First-principles data

Q: What does scalar-relativistic r2SCAN give for an isolated system of one neutral thallium atom and one neutral lead atom (lowest electronic state found, positive when Pb carries the partial positive charge)?
A: The electric dipole moment at an internuclear distance of 1 Å is -0.35 D, the electric dipole moment at an internuclear distance of 1.1 Å is 0.32 D, the electric dipole moment at an internuclear distance of 1.2 Å is 0.23 D, the electric dipole moment at an internuclear distance of 1.3 Å is 0.18 D, the electric dipole moment at an internuclear distance of 1.4 Å is 0.04 D and the electric dipole moment at an internuclear distance of 1.5 Å is -0.09 D.

Task: estimate the PBE0-D3(BJ) result for gaseous SnCl3(SMe).
Answer: dipole moment 2.73 D, orbital energy of the HOMO -7.85 eV, calculated HOMO/LUMO gap, ΔEH-L 5.16 eV, ZPE 112.3 kJ/mol, S° at T = 298 K 429 J/(mol K) and harmonic vibrational frequency of the most intense IR band 395 cm⁻¹

Task: estimate the scalar-relativistic r2SCAN result for an isolated system of one neutral oxygen atom and one neutral iodine atom (lowest electronic state found, positive when I carries the partial positive charge).
Answer: electric dipole moment at an internuclear distance of 1.8 Å 2.27 D

Task: estimate the ωB97M-V without VV10//ωB97X-D3(BJ) result for gaseous Mo(O2CH)2 (name: bis(formato)molybdenum).
Answer: dipole moment 0.00 D

Q: What does ωB97M-V without VV10//ωB97X-D3(BJ) give for gaseous B(OMe) (name: methoxoboron)?
A: The dipole moment is 3.97 D.

Task: estimate the PBE0-D3(BJ) result for gaseous SiMe3(OSiH3).
Answer: dipole moment 1.06 D, orbital energy of the HOMO -8.12 eV, calculated HOMO/LUMO gap, ΔEH-L 7.81 eV, ZPE 368.9 kJ/mol, S° at T = 298 K 426 J/(mol K) and harmonic vibrational frequency of the most intense IR band 1091 cm⁻¹

Q: What does ωB97M-V without VV10//ωB97X-D3(BJ) give for gaseous RuCp(SiH3)(CO)2 (name: dicarbonyl(cyclopentadienyl)(silyl)ruthenium)?
A: The dipole moment is 4.12 D.

Q: What does ωB97M-V without VV10//ωB97X-D3(BJ) give for gaseous GaCl(OEt) (name: chloro(ethoxo)gallium)?
A: The dipole moment is 3.18 D.

Task: estimate the ωB97X-D3(BJ) result for gaseous Hf(OSiH2OSiH2OSiH2Cl)CpCl2.
Answer: dipole moment 2.91 D

Task: estimate the ωB97M-V without VV10//ωB97X-D3(BJ) result for gaseous GaMe(OSiH3) (name: methyl(siloxo)gallium).
Answer: dipole moment 2.10 D

Q: What does PBE0-D3(BJ) give for gaseous ZrF4(CO)?
A: The dipole moment is 2.26 D, the orbital energy of the HOMO is -11.51 eV, the calculated HOMO/LUMO gap, ΔEH-L is 9.48 eV, the ZPE is 39.2 kJ/mol, the S° at T = 298 K is 399 J/(mol K) and the harmonic vibrational frequency of the most intense IR band is 663 cm⁻¹.

Q: What does ωB97M-V without VV10//ωB97X-D3(BJ) give for gaseous BMe2(NMe2) (name: (dimethylamino)dimethylborane)?
A: The dipole moment is 1.23 D.

Task: estimate the PBE0-D3(BJ) result for gaseous Sn(CH2Ph)Cl3.
Answer: dipole moment 3.64 D, orbital energy of the HOMO -7.29 eV, calculated HOMO/LUMO gap, ΔEH-L 5.11 eV, ZPE 321.2 kJ/mol, S° at T = 298 K 481 J/(mol K) and harmonic vibrational frequency of the most intense IR band 381 cm⁻¹

Task: estimate the rev-vdW-DF2 result for gaseous Si3O2Cl8 (SMILES Cl[Si](Cl)(Cl)O[Si](Cl)(Cl)O[Si](Cl)(Cl)Cl) (from the crystal with space group Pnma, 4 formula units per primitive cell).
Answer: dipole moment 0.01 D, smallest harmonic vibrational wavenumber ν̃_min 11 cm⁻¹, average silicon–chlorine bond length 2.031 Å and average silicon–oxygen bond length 1.627 Å

Task: estimate the rev-vdW-DF2 result for gaseous C8H22Cl2Ge3N2 (SMILES [CH3][Ge]([CH3])([CH3])[N]1CC[N]([Ge]([CH3])([CH3])[CH3])[Ge]1([Cl])[Cl]) (from the crystal with space group Pbcn, 4 formula units per primitive cell, hypothetical packing copied from the Si analogue).
Answer: dipole moment 2.87 D, average germanium–chlorine bond length 2.180 Å, average germanium–nitrogen bond length 1.849 Å and average germanium–carbon bond length 1.957 Å

Task: estimate the ωB97M-V without VV10//ωB97X-D3(BJ) result for gaseous AlMe2(vinyl) (name: dimethyl(vinyl)aluminium).
Answer: dipole moment 0.04 D

Task: estimate the ωB97M-V without VV10//ωB97X-D3(BJ) result for gaseous GeMe2Cl2 (name: dichlorodimethylgermane).
Answer: dipole moment 3.14 D

Task: estimate the PBE0-D3(BJ) result for gaseous Zr(OMe)3(SMe).
Answer: dipole moment 2.87 D, orbital energy of the HOMO -6.36 eV, calculated HOMO/LUMO gap, ΔEH-L 5.88 eV, ZPE 427.1 kJ/mol, S° at T = 298 K 552 J/(mol K) and harmonic vibrational frequency of the most intense IR band 1209 cm⁻¹

Task: estimate the ωB97M-V without VV10//ωB97X-D3(BJ) result for gaseous GaMe(iBu) (name: isobutyl(methyl)gallium).
Answer: dipole moment 0.62 D

Task: estimate the scalar-relativistic r2SCAN result for an isolated system of one neutral calcium atom and one neutral rhenium atom (lowest electronic state found, positive when Re carries the partial positive charge).
Answer: electric dipole moment at an internuclear distance of 2.2 Å -5.49 D and electric dipole moment at an internuclear distance of 2.4 Å -5.66 D

Q: What does PBE0-D3(BJ) give for gaseous Al(nacnac)3 (nacnac: N,N'-dimethyl-2,4-pentanediiminato)?
A: The dipole moment is 0.13 D, the orbital energy of the HOMO is -4.97 eV, the calculated HOMO/LUMO gap, ΔEH-L is 4.43 eV, the ZPE is 1542.5 kJ/mol, the S° at T = 298 K is 798 J/(mol K) and the harmonic vibrational frequency of the most intense IR band is 1631 cm⁻¹.

Q: What does rev-vdW-DF2 give for gaseous Cu2(C9H19N2O)2 (C9H19N2O has SMILES CCOC(=NC(C)C)[N-]C(C)C) (from the crystal with space group P21/c, 2 formula units per primitive cell)?
A: The dipole moment is 1.08 D, the smallest harmonic vibrational wavenumber ν̃_min is 8 cm⁻¹, the average copper–nitrogen bond length is 1.870 Å and the mean bridged Cu-Cu distance is 2.446 Å.

Task: estimate the scalar-relativistic r2SCAN result for an isolated system of one neutral iridium atom and one neutral bismuth atom (lowest electronic state found, positive when Bi carries the partial positive charge).
Answer: electric dipole moment at an internuclear distance of 0.45 Å -0.34 D, electric dipole moment at an internuclear distance of 0.5 Å 1.56 D, electric dipole moment at an internuclear distance of 0.6 Å 3.01 D, electric dipole moment at an internuclear distance of 0.7 Å 3.06 D, electric dipole moment at an internuclear distance of 0.8 Å 3.09 D and electric dipole moment at an internuclear distance of 0.9 Å 2.97 D

Q: What does PBE0-D3(BJ) give for gaseous cyclo[CH(SiCl3)CHCHCHCH]?
A: The electric dipole moment is 1.75 D, the E(HOMO) is -6.88 eV, the calculated energy gap between the HOMO and LUMO is 5.72 eV, the zero-point energy is 235.1 kJ/mol and the standard-state entropy at 298 K is 411 J/(mol K).

Q: What does rev-vdW-DF2 give for gaseous C13H36Si4 (SMILES C[Si](C)(C)C([Si](C)(C)C)([Si](C)(C)C)[Si](C)(C)C) (from the crystal with space group P213, 4 formula units per primitive cell)?
A: The dipole moment is 0.00 D, the smallest harmonic vibrational wavenumber ν̃_min is 108 cm⁻¹ and the average silicon–carbon bond length is 1.900 Å.

Q: What does ωB97M-V without VV10//ωB97X-D3(BJ) give for gaseous Cu(OAc) (name: (acetato)copper)?
A: The dipole moment is 2.36 D.

Task: estimate the ωB97X-D3(BJ) result for gaseous RuCpCl(CO)2.
Answer: dipole moment 5.83 D

Task: estimate the scalar-relativistic r2SCAN result for an isolated system of one neutral tellurium atom and one neutral osmium atom (lowest electronic state found, positive when Os carries the partial positive charge).
Answer: electric dipole moment at an internuclear distance of 1.5 Å -0.68 D, electric dipole moment at an internuclear distance of 1.6 Å -0.54 D, electric dipole moment at an internuclear distance of 1.8 Å 0.30 D, electric dipole moment at an internuclear distance of 2 Å 0.48 D and electric dipole moment at an internuclear distance of 2.2 Å 1.78 D

Task: estimate the ωB97X-D3(BJ) result for gaseous Si(OH)(OSiH3)3.
Answer: dipole moment 0.85 D

Q: What does ωB97M-V without VV10//ωB97X-D3(BJ) give for gaseous CuCp(py) (name: (cyclopentadienyl)(pyridine)copper)?
A: The dipole moment is 7.56 D.

Task: estimate the scalar-relativistic r2SCAN result for an isolated pair of neutral Mg and Si atoms (lowest electronic state found, positive if the Si end is positive).
Answer: electric dipole moment at an internuclear distance of 0.35 Å 0.88 D, electric dipole moment at an internuclear distance of 0.4 Å 0.29 D, electric dipole moment at an internuclear distance of 0.45 Å 0.09 D, electric dipole moment at an internuclear distance of 0.5 Å 0.37 D, electric dipole moment at an internuclear distance of 0.6 Å -1.92 D and electric dipole moment at an internuclear distance of 0.7 Å -2.36 D

Task: estimate the ωB97M-V without VV10//ωB97X-D3(BJ) result for gaseous Al(CF3)2 (name: bis(trifluoromethyl)aluminium).
Answer: dipole moment 3.04 D